RPBE ΔSCF on r²SCAN+rVV10 geometries predicts that a surface Co atom (bonded to 9 Co, and to Cl of the adsorbate; level with the adsorbate-free surface's top heavy atom; one of 6 alike) beside reacted MoOCl4 (split into Cl2MoO (on Co) and 2 × Cl (on Co)) on clean Co(0001) (θ = 1.19 nm⁻²) (remark: its lab check passed, but had no case like this; its calibration, in a metal, may not carry over; other products may be lower; about the mean of a spin-split line) has a core-level Co 2p3/2 binding energy (from the Fermi level, calibrated to one measured line) of 778.09 eV.